formula & symmetry & theory & remark & result \\
\hline
ErYCBr2 & P3m1 & HSE & 4f levels left out & calculated direct band gap 1.65 eV \\
MnPO3F·2H2O & P-1 & r2SCAN+U+rVV10 & - & elastic modulus c$_{11}$ 74.8 GPa; elastic modulus c$_{12}$ 42.1 GPa; elastic modulus c$_{13}$ 26.5 GPa; elastic modulus c$_{22}$ 119 GPa; elastic modulus c$_{23}$ 36.4 GPa; elastic modulus c$_{33}$ 53.6 GPa \\